Calculations on amorphous Ge–Si–As–S (18 at.% Ge, 14 at.% Si, 27 at.% As and 41 at.% S) with r2SCAN+D3 (remark: a learned potential made the glass) yield a formation energy E_f of -0.241 eV atom⁻¹.
With DFT-r2SCAN, we obtain for amorphous Ge–Sb–S (16 at.% Ge, 34 at.% Sb and 50 at.% S) (remark: a learned potential made the glass) a total dielectric constant (electronic + ionic) of 16.6.
With r2SCAN+rVV10, we obtain for amorphous Si50B37P13 oxide (remark: a learned potential made the glass) a density (d) of 2.164 g cm⁻³, a Young's modulus E of 46.4 GPa, a mean cationic coordination number ⟨CN⟩ of 3.67, an average bond distance of 1.532 angstrom and a ΔEf of -2.71 eV atom⁻¹.
With DFT-r2SCAN, we obtain for amorphous Ge23In11Te39Se27 (remark: a learned potential made the glass) a total dielectric constant (electronic + ionic) of 21.0.
With r2SCAN+rVV10, we obtain for amorphous As–Sb–Se–S (13 at.% As, 20 at.% Sb, 56 at.% Se and 11 at.% S) (remark: a learned potential made the glass) a density (d) of 4.674 g cm⁻³, a Young's modulus E of 17.9 GPa, an average bond distance of 2.522 angstrom and a ΔEf of -0.0815 eV atom⁻¹.
With r2SCAN with HSE06's shift, we obtain for amorphous Ti58Bi42 oxide (remark: a learned potential made the glass) a theoretical Tauc bandgap Eg of 3.71 eV and an index of refraction (n) for 633 nm light of 2.407.
With r2SCAN with HSE06's shift, we obtain for amorphous Sb25Ge11Se35Te29 (remark: a learned potential made the glass; this method failed a lab check: Tauc gap, between like materials) a theoretical Tauc bandgap Eg of 1.08 eV.
Calculations on amorphous tantalum titanium oxide (Ti/(Ta+Ti) = 0.23) with r2SCAN with HSE06's shift (remark: a learned potential made the glass) yield a theoretical Tauc bandgap Eg of 4.30 eV and an index of refraction (n) for 633 nm light of 2.161.
With r2SCAN+rVV10, we obtain for amorphous Si-Zr-O-N (cation ratio Si:Zr = 88:12, N/(N+O) = 0.46) (remark: a learned potential made the glass) a density (d) of 3.156 g cm⁻³, a Young's modulus E of 153 GPa, a mean cationic coordination number ⟨CN⟩ of 4.25, an average bond distance of 1.770 angstrom and a ΔEf of -2.07 eV atom⁻¹.
Calculations on amorphous Si-Zr-O-N (cation ratio Si:Zr = 94:6, N/(N+O) = 0.9) with DFT-r2SCAN (remark: a learned potential made the glass) yield a total dielectric constant (electronic + ionic) of 9.47.
With DFT-r2SCAN, we obtain for amorphous SiAlCaOx (Si:Al:Ca = 49:34:17) (remark: a learned potential made the glass) a total dielectric constant (electronic + ionic) of 6.13.
With r2SCAN+rVV10, we obtain for amorphous B₃H₂ (density 1.626 g/cm³) (remark: a learned potential made the glass) a Young's modulus E of 111 GPa, an average coordination number of 6.16, an average bond distance of 1.775 angstrom, a ΔEf of 0.0373 eV atom⁻¹ and a pressure of 5.6 GPa.
With r2SCAN with HSE06's shift, we obtain for amorphous Ga–Ge–Sb–Se (13 at.% Ga, 25 at.% Ge, 32 at.% Sb and 30 at.% Se) (remark: a learned potential made the glass; this method failed a lab check: Tauc gap, between like materials) a theoretical Tauc bandgap Eg of 0.380 eV.
With r2SCAN with HSE06's shift, we obtain for amorphous ZnWInOx (Zn:W:In = 67:20:13) (remark: a learned potential made the glass) an index of refraction (n) for 633 nm light of 2.055.
Calculations on amorphous Ge40Te36Se24 with r2SCAN with HSE06's shift (remark: a learned potential made the glass) yield an index of refraction (n) for 1550 nm light of 3.951.
With r2SCAN+rVV10, we obtain for amorphous Sb–Se–S (50 at.% Sb, 27 at.% Se and 23 at.% S) (remark: a learned potential made the glass) a density (d) of 5.009 g cm⁻³, a Young's modulus E of 21.9 GPa, an average coordination number of 2.59, an average bond distance of 2.641 angstrom and a ΔEf of -0.133 eV atom⁻¹.